DFT results

Q: What does r2SCAN give for a random alloy of Al1.5As0.5O3 (space group R-3c) (remark: The cell didn't keep the structure that is given, since its atoms moved up to 2.2 Å from their sites, so its values are those of a distorted form)?
A: The ΔE_mix is 172.3 meV per atom, the interaction parameter Ω is 2.297 eV per shared site, the ρ is 3.95 g/cm³ and the relative volume deviation from Vegard's law is -1.5 %.

Task: estimate the r2SCAN+U result for 6H-Ba3CoSb2O9(10-10) (terminated by half a layer of Ba2Co2, with O beneath).
Answer: energy separation of unfilled surface states below the conduction-band bottom 0.26 eV and average surface stress (fxx + fyy)/2 (positive in tension) -0.2 N/m

Task: estimate the r2SCAN with HSE06 band edges result for a vacant oxygen site in Ca4Ta2O9 (space group P21/c) (site multiplicity 4, Wyckoff letter e, coordinates 0.2 0.7 0.63).
Answer: (2+/+) level relative to the valence band maximum 3.77 eV, (2+/+) level's depth below the conduction band minimum 1.81 eV, (+/0) level relative to the valence band maximum 4.49 eV, (+/0) level's depth below the conduction band minimum 1.09 eV, (0/−) level relative to the valence band maximum 5.22 eV and (0/−) level's depth below the conduction band minimum 0.36 eV

Task: estimate the r2SCAN result for P at infinite dilution in orthorhombic NiSi (space group Pnma) (remark: it replaces Si; with a chemical potential of -0.31 eV for the replaced atom).
Answer: solution energy relative to the elemental solute -0.16 eV

Task: estimate the r2SCAN with HSE06 band edges result for a cobalt-for-molybdenum substitution in ErMoO4F (space group P21/c) (remark: 4f levels left out).
Answer: (+/0) level relative to the valence band maximum 1.38 eV, (+/0) level's depth below the conduction band minimum 3.86 eV, (0/−) level relative to the valence band maximum 2.23 eV, (0/−) level's depth below the conduction band minimum 3.00 eV, (−/2−) level relative to the valence band maximum 2.93 eV and (−/2−) level's depth below the conduction band minimum 2.30 eV

Task: estimate the r2SCAN+rVV10 result for a neutral vacant selenium site in HgZn2Se3 (space group Cc) (4a position, fractional coordinates 0.14, 0.09, 0.4, selenium-rich environment).
Answer: defect formation enthalpy ΔHf 2.04 eV

Q: What does r2SCAN give for migration of the silicon interstitial in monoclinic ZrO2 (charge state +4) (remark: this method missed its lab check)?
A: The diffusion barrier in the (1 0 0) plane is 2.27 eV.

Q: What does r2SCAN give for Sc2HfAl (space group P4/mmm)?
A: The abs(m_spin) on Sc (SOC) is 0.33 μ_B, the abs(m_spin) on Hf (SOC) is 0.48 μ_B and the net μ_spin (SOC) is 1.64 μB per formula unit.

Q: What does r2SCAN+rVV10 give for the (0001) surface of W3MoTe2Se4S2 (space group P3m1) (ending in Se over Mo, Se and Te)?
A: The workfunction is 4.69 eV.

Task: estimate the r2SCAN with HSE06 band edges result for a neodymium-for-copper substitution in Cu2Al2SeS3 (space group C2) (remark: 4f levels left out).
Answer: (2+/+) level relative to the valence band maximum 1.57 eV, (2+/+) level's depth below the conduction band minimum 1.28 eV, (+/0) level relative to the valence band maximum 1.95 eV, (+/0) level's depth below the conduction band minimum 0.90 eV, (0/−) level relative to the valence band maximum 2.77 eV and (0/−) level's depth below the conduction band minimum 0.08 eV

Task: estimate the r2SCAN+rVV10 with HSE06 band edges result for a nitrogen-for-tellurium substitution in BaAl2Te4 (space group P4/nbm) (remark: further charges may be stable).
Answer: (0/−) level relative to the valence band maximum 0.60 eV and (0/−) level's depth below the conduction band minimum 1.65 eV

Task: estimate the r2SCAN result for the (10-11) surface of Ta4Nb3 (space group R-3m) (ending in Nb over Nb and Ta).
Answer: workfunction 3.78 eV